Computed values

Q: What does PET-OMat-S (machine-learned potential) give for tetragonal Fe1 Ni6 Pt1 (P4/mmm) (+1.5% biaxial strain parallel to (001))?
A: The energy difference ΔE with respect to the unstrained lattice is 3.713 meV/atom and the mean biaxial stress (tension positive) is 3.310 GPa.

Q: What does PET-OMat-S (machine-learned potential) give for HgCr2S4 (Fd-3m) (-3% uniaxial strain along [001], other dimensions held)?
A: The energy difference ΔE with respect to the unstrained lattice is 5.926 meV/atom and the axial stress under uniaxial loading (tensile positive) is -3.378 GPa.

Q: What does r2SCAN give for half-Heusler LiMgP (ε_[110] = +0.5%, uniaxial)?
A: The energy difference ΔE with respect to the unstrained lattice is 0.152 meV/atom and the axial stress under uniaxial loading (tensile positive) is 0.554 GPa.

Task: estimate the MACE-MPA-0 (machine-learned potential) result for rhombohedral Ge5 Si9 (R3m) (+1.5% biaxial strain parallel to (10-10)).
Answer: energy difference ΔE with respect to the unstrained lattice 4.764 meV/atom and mean biaxial stress (tension positive) 2.341 GPa

Task: estimate the LDA result for PtS2 (P-3m1) (+3% uniaxial strain along [1-100]).
Answer: energy difference ΔE with respect to the unstrained lattice 8.783 meV/atom and axial stress under uniaxial loading (tensile positive) 5.848 GPa

Task: estimate the MACE-MPA-0 (machine-learned potential) result for akimotoite (magnesium metasilicate) (R-3) (-1.5% biaxial strain parallel to (0001)).
Answer: energy difference ΔE with respect to the unstrained lattice 6.803 meV/atom and mean biaxial stress (tension positive) -8.221 GPa

Q: What does GFN1-xTB (tight binding) give for monoclinic Hf1 O8 Ti3 (C2/m) (+2% biaxial strain parallel to (100))?
A: The energy difference ΔE with respect to the unstrained lattice is 5.807 meV/atom and the mean biaxial stress (tension positive) is 4.778 GPa.

Task: estimate the PET-OMat-S (machine-learned potential) result for Ni6GaAl (P4/mmm) (+3% biaxial strain in the (001) plane, other dimensions held).
Answer: energy difference ΔE with respect to the unstrained lattice 22.89 meV/atom and mean biaxial stress (tension positive) 10.08 GPa